First-principles data

When a rearranged form of bare β-Si3N4(0001), after replacing 4.0 N per nm² by 3 F each (1.50 nm² cell) is calculated with r2SCAN+rVV10 (remark: a rebuilt layer, which a real surface needn't reach), the mean QTAIM (Bader) atomic charge of added F bonded to 1 Si is -0.86 e and the d(F-Si), mean for added F bonded to 1 Si is 1.574 Å.

When AlN(10-10), with one OH on each top Al and one H on each top N, after adsorbing 8.6 HF per nm² (0.93 nm² cell) is calculated with r2SCAN+rVV10 (remark: a rebuilt layer, which a real surface needn't reach; the starting surface has a lower form), the mean QTAIM (Bader) atomic charge of added H bonded to 1 N is 0.38 e and the d(H-N), mean for added H bonded to 1 N is 1.017 Å.

When HF-dosed fluorinated α-Al2O3(0001), 15.3 bridging F/nm² before dosing and 0.7 HF/nm² adsorbed (A = 1.37 nm² per surface cell) is calculated with r2SCAN+rVV10, the mean QTAIM (Bader) atomic charge of added H bonded to 1 F is 0.73 e and the d(H-F), mean for added H bonded to 1 F is 0.924 Å.

We ran r2SCAN+rVV10 on fluorinated ZrO2(-111) (monoclinic, rearranged, with F) following O → 2 F substitution at 0.8 sites/nm² (A = 1.33 nm² per surface cell) (remark: a rebuilt layer, which a real surface needn't reach) and found that its mean QTAIM (Bader) atomic charge of added F bonded to 2 Zr is -0.75 e and its d(F-Zr), mean for added F bonded to 2 Zr is 2.123 Å.

When F adsorbed on clean Ru(0001), coverage 23.8 nm⁻² (A = 0.76 nm² per surface cell) is calculated with r2SCAN+rVV10 (remark: a rebuilt layer, which a real surface needn't reach), the mean QTAIM (Bader) atomic charge of added F bonded to 2 Ru is -0.60 e and the d(F-Ru), mean for added F bonded to 2 Ru is 2.058 Å.

When initially bare Si0.5Ge0.5(100), with buckled dimers (p(2×2)), after adsorbing 1.6 F per nm² (A = 1.23 nm² per surface cell) is calculated with r2SCAN+rVV10 (remark: one random arrangement of the alloy), the mean QTAIM (Bader) atomic charge of added F bonded to 1 Si is -0.88 e and the d(F-Si), mean for added F bonded to 1 Si is 1.610 Å.

When the aminated m-HfO2(001) surface with 3.8 bridging NH2 and 3.8 bridging OH groups per nm², following uptake of 7.6 HCl molecules per nm² (A = 1.05 nm² per surface cell) is calculated with r2SCAN+rVV10 (remark: a rebuilt layer, which a real surface needn't reach; the starting surface has a lower form), the mean QTAIM (Bader) atomic charge of added Cl bonded to 1 Hf is -0.74 e and the d(Cl-Hf), mean for added Cl bonded to 1 Hf is 2.786 Å.

We ran r2SCAN+rVV10 on hydroxylated bixbyite Y2O3(111), with 3.1 bridging OH per nm², after replacing 3.1 OH per nm² by Cl (1.94 nm² cell) and found that its mean QTAIM (Bader) atomic charge of added Cl bonded to 3 Y is -0.79 e and its d(Cl-Y), mean for added Cl bonded to 3 Y is 2.840 Å.

When initially bare Si(100), with buckled dimers (p(2×2)), after adsorbing 8.5 Cl per nm² (1.18 nm² cell) is calculated with r2SCAN+rVV10 (remark: a rebuilt layer, which a real surface needn't reach), the mean QTAIM (Bader) atomic charge of added Cl bonded to 1 Si is -0.76 e and the d(Cl-Si), mean for added Cl bonded to 1 Si is 2.053 Å.

When hydroxyl-terminated bixbyite In2O3(111) (3.4 bridging OH nm⁻²) with an additional 1.1 HCl nm⁻² adsorbed (A = 1.78 nm² per surface cell) is calculated with r2SCAN+rVV10 (remark: a rebuilt layer, which a real surface needn't reach), the mean QTAIM (Bader) atomic charge of added Cl bonded to 1 In is -0.70 e and the d(Cl-In), mean for added Cl bonded to 1 In is 2.528 Å.

We ran r2SCAN+rVV10 on F-substituted anatase TiO2(101), with 1.7 O/nm² of the initially bare surface replaced by 2 F per O (A = 1.16 nm² per surface cell) and found that its mean QTAIM (Bader) atomic charge of added F bonded to 2 Ti is -0.71 e and its d(F-Ti), mean for added F bonded to 2 Ti is 1.988 Å.

We ran r2SCAN+rVV10 on initially bare Al(100), after adsorbing 12.6 O per nm² (1.27 nm² cell) (remark: a rebuilt layer, which a real surface needn't reach) and found that its mean QTAIM (Bader) atomic charge of added O bonded to 3 Al is -1.75 e and its d(O-Al), mean for added O bonded to 3 Al is 1.843 Å.

When rearranged, initially bare β-Ga2O3(010) with 5.1 O/nm² each replaced by 2 Br (A = 1.37 nm² per surface cell) is calculated with r2SCAN+rVV10 (remark: a rebuilt layer, which a real surface needn't reach), the mean QTAIM (Bader) atomic charge of added Br bonded to 1 Ga is -0.49 e and the d(Br-Ga), mean for added Br bonded to 1 Ga is 2.288 Å.

We ran r2SCAN+rVV10 on initially bare cubic TaN(100), after replacing 5.2 N per nm² by 3 F each (0.77 nm² cell) (remark: a rebuilt layer, which a real surface needn't reach; r2SCAN+rVV10's magnetism here may be an artefact; the slab may be too thin; the starting surface has a lower form) and found that its average Bader partial charge on added F with 2-fold Ta coordination and at least one bonded Ta more than 0.6 Å above it is -0.77 e and its mean length of the bonds from added F to its Ta neighbours (2 bonded, one or more over 0.6 Å higher than the F) is 2.083 Å.

We ran r2SCAN+rVV10 on an otherwise bare NiSi(010) slab (Pnma, with b the smallest lattice parameter) carrying 14.2 F adatoms per nm² (A = 1.13 nm² per surface cell) (remark: a rebuilt layer, which a real surface needn't reach; the starting surface has a lower form) and found that its mean QTAIM (Bader) atomic charge of added F bonded to 1 Si is -0.86 e and its d(F-Si), mean for added F bonded to 1 Si is 1.592 Å.

We ran r2SCAN+rVV10 on HF/a-InGaZnO4 (coverage 12.0 nm⁻², clean starting surface) (A = 1.16 nm² per surface cell) (remark: a rebuilt layer, which a real surface needn't reach; one patch of a glass that a learned potential made) and found that its mean QTAIM (Bader) atomic charge of added H bonded to 1 O is 0.64 e and its d(H-O), mean for added H bonded to 1 O is 0.983 Å.

We ran r2SCAN+rVV10 on I adsorbed on clean Cu(111), coverage 9.1 nm⁻² (A = 0.66 nm² per surface cell) (remark: a rebuilt layer, which a real surface needn't reach) and found that its mean QTAIM (Bader) atomic charge of added I bonded to 3 Cu is -0.21 e and its d(I-Cu), mean for added I bonded to 3 Cu is 2.623 Å.

We ran r2SCAN+rVV10 on F adsorbed on clean GaN(10-10), coverage 6.1 nm⁻² (A = 0.99 nm² per surface cell) (remark: a rebuilt layer, which a real surface needn't reach) and found that its mean QTAIM (Bader) atomic charge of added F bonded to 2 Ga is -0.77 e and its d(F-Ga), mean for added F bonded to 2 Ga is 1.970 Å.

We ran r2SCAN+rVV10 on initially bare α-quartz SiO2(0001), closed by siloxane bridges, after adsorbing 1.4 HCl per nm² (1.44 nm² cell) (remark: a rebuilt layer, which a real surface needn't reach) and found that its mean QTAIM (Bader) atomic charge of added Cl bonded to 1 Si is -0.78 e and its d(Cl-Si), mean for added Cl bonded to 1 Si is 2.012 Å.

When Cl adsorbed on clean Mo(110), coverage 1.2 nm⁻² (A = 0.84 nm² per surface cell) is calculated with r2SCAN+rVV10, the mean QTAIM (Bader) atomic charge of added Cl bonded to 3 Mo is -0.65 e and the d(Cl-Mo), mean for added Cl bonded to 3 Mo is 2.550 Å.

When initially bare Ag(100), after adsorbing 0.8 Cl per nm² (1.33 nm² cell) is calculated with r2SCAN+rVV10, the mean QTAIM (Bader) atomic charge of added Cl bonded to 4 Ag is -0.58 e and the d(Cl-Ag), mean for added Cl bonded to 4 Ag is 2.736 Å.

We ran r2SCAN+rVV10 on initially bare wurtzite ZnO(10-10) after replacing 4.5 O per nm² with S (A = 1.34 nm² per surface cell) and found that its mean QTAIM (Bader) atomic charge of added S bonded to 3 Zn is -0.90 e and its d(S-Zn), mean for added S bonded to 3 Zn is 2.253 Å.

When Cl adsorbed on clean GaAs(110), coverage 1.5 nm⁻² (A = 1.35 nm² per surface cell) is calculated with r2SCAN+rVV10, the mean QTAIM (Bader) atomic charge of added Cl bonded to 1 Ga is -0.62 e and the d(Cl-Ga), mean for added Cl bonded to 1 Ga is 2.178 Å.

We ran r2SCAN+rVV10 on initially unpassivated, dimerized germanium (100) in the buckled p(2×2) structure, after adsorbing 4.7 bromine atoms per nm² (A = 1.28 nm² per surface cell) and found that its mean QTAIM (Bader) atomic charge of added Br bonded to 1 Ge is -0.43 e and its d(Br-Ge), mean for added Br bonded to 1 Ge is 2.315 Å.

We ran r2SCAN+rVV10 on hydroxylated rutile SnO2(110), with 4.7 terminal OH and 4.7 bridging OH per nm², after adsorbing 0.8 HF per nm² (1.29 nm² cell) (remark: sensitive to the slab's thickness) and found that its mean QTAIM (Bader) atomic charge of added H bonded to 1 O is 0.59 e and its d(H-O), mean for added H bonded to 1 O is 0.964 Å.

We ran r2SCAN+rVV10 on 4H-SiC(0001), with one H on each top Si atom, after adsorbing 2.0 O per nm² (0.98 nm² cell) (remark: a rebuilt layer, which a real surface needn't reach; on the hexagonally stacked one of this polytype's two terraces) and found that its mean Bader charge (added O bonded to 1 H and 1 Si) is -1.45 e, its mean O-Si bond length (added O bonded to 1 H and 1 Si) is 1.650 Å and its mean O-H bond length (added O bonded to 1 H and 1 Si) is 0.964 Å.

When initially bare InP(110), after adsorbing 5.4 F per nm² (1.47 nm² cell) is calculated with r2SCAN+rVV10 (remark: a rebuilt layer, which a real surface needn't reach), the mean QTAIM (Bader) atomic charge of added F bonded to 1 P is -0.82 e and the d(F-P), mean for added F bonded to 1 P is 1.571 Å.

When MgO(100), initially unterminated, after 2.8 O/nm² were exchanged for 2 F each (A = 1.41 nm² per surface cell) is calculated with r2SCAN+rVV10 (remark: a rebuilt layer, which a real surface needn't reach), the mean QTAIM (Bader) atomic charge of added F bonded to 4 Mg is -0.94 e and the d(F-Mg), mean for added F bonded to 4 Mg is 2.083 Å.